Calculations on the 119Sn Mössbauer spectrum of Tl3Mg2SnCl9 (P-3m1) with r2SCAN+rVV10 yield a Sn Mössbauer shift δ (w.r.t. CaSnO3 or SnO2) of 4.42 mm/s, a tin quadrupole splitting Δ of 0.19 mm/s, a tin electric field gradient (Vzz) of -2.29 ×10²¹ V/m² and a ηQ(Sn) of 0.00.

With DFT-r2SCAN, we obtain for the 119Sn Mössbauer spectrum of Sc4GaSnC2 (No. 187) a Sn Mössbauer shift δ (w.r.t. CaSnO3 or SnO2) of 2.25 mm/s, a tin quadrupole splitting Δ of 3.22 mm/s, a tin electric field gradient (Vzz) of -38.8 ×10²¹ V/m² and a ηQ(Sn) of 0.00.

Calculations on the 119Sn Mössbauer spectrum of Sc2Ni2Sn (Cmmm) with DFT-r2SCAN yield a Sn Mössbauer shift δ (w.r.t. CaSnO3 or SnO2) of 1.80 mm/s, a tin quadrupole splitting Δ of 1.59 mm/s, a tin electric field gradient (Vzz) of -17.6 ×10²¹ V/m² and a ηQ(Sn) of 0.74.

Calculations on the 119Sn Mössbauer spectrum of Ba3U2SnS9 (No. 164) with r2SCAN+rVV10 yield a Sn Mössbauer shift δ (w.r.t. CaSnO3 or SnO2) of 2.48 mm/s, a tin quadrupole splitting Δ of 0.13 mm/s, a tin electric field gradient (Vzz) of -1.51 ×10²¹ V/m² and a ηQ(Sn) of 0.00.

With r2SCAN+rVV10, we obtain for the 119Sn Mössbauer spectrum of SnHBr3 (No. 14) a Sn Mössbauer shift δ (w.r.t. CaSnO3 or SnO2) of 3.95 mm/s, a tin quadrupole splitting Δ of 0.70 mm/s, a tin electric field gradient (Vzz) of -8.25 ×10²¹ V/m² and a ηQ(Sn) of 0.40.

With DFT-r2SCAN, we obtain for the 119Sn Mössbauer spectrum of Mg3Sn (P63/mmc) a Sn Mössbauer shift δ (w.r.t. CaSnO3 or SnO2) of 2.10 mm/s, a tin quadrupole splitting Δ of -0.16 mm/s, a tin electric field gradient (Vzz) of 1.93 ×10²¹ V/m² and a ηQ(Sn) of 0.00.

With DFT-r2SCAN, we obtain for the 119Sn Mössbauer spectrum of BaPd2SnP (No. 129) a Sn Mössbauer shift δ (w.r.t. CaSnO3 or SnO2) of 2.00 mm/s, a tin quadrupole splitting Δ of 1.29 mm/s, a tin electric field gradient (Vzz) of -15.5 ×10²¹ V/m² and a ηQ(Sn) of 0.00.

With DFT-r2SCAN, we obtain for the 119Sn Mössbauer spectrum of ZrIrPdSn (F-43m) a Sn Mössbauer shift δ (w.r.t. CaSnO3 or SnO2) of 1.31 mm/s and a tin quadrupole splitting Δ of 0.00 mm/s.

Calculations on the 119Sn Mössbauer spectrum of CH3NH3SnCl3 (Pm) with r2SCAN+rVV10 yield a Sn Mössbauer shift δ (w.r.t. CaSnO3 or SnO2) of 3.85 mm/s, a tin quadrupole splitting Δ of 0.86 mm/s, a tin electric field gradient (Vzz) of -10.3 ×10²¹ V/m² and a ηQ(Sn) of 0.14.

Calculations on the 119Sn Mössbauer spectrum of YbPdSn2 (No. 63) with DFT-r2SCAN yield a Sn Mössbauer shift δ (w.r.t. CaSnO3 or SnO2) of 2.04 mm/s, a tin quadrupole splitting Δ of -1.22 mm/s, a tin electric field gradient (Vzz) of 13.9 ×10²¹ V/m² and a ηQ(Sn) of 0.60.

Calculations on the 119Sn Mössbauer spectrum of La2Pd3Sn2 (No. 12) with DFT-r2SCAN yield a Sn Mössbauer shift δ (w.r.t. CaSnO3 or SnO2) of 1.87 mm/s, a tin quadrupole splitting Δ of 1.17 mm/s, a tin electric field gradient (Vzz) of -13.9 ×10²¹ V/m² and a ηQ(Sn) of 0.32.

With DFT-r2SCAN, we obtain for the 119Sn Mössbauer spectrum of SrPt2SnSb (No. 11) a Sn Mössbauer shift δ (w.r.t. CaSnO3 or SnO2) of 1.69 mm/s, a tin quadrupole splitting Δ of 0.82 mm/s, a tin electric field gradient (Vzz) of -9.85 ×10²¹ V/m² and a ηQ(Sn) of 0.18.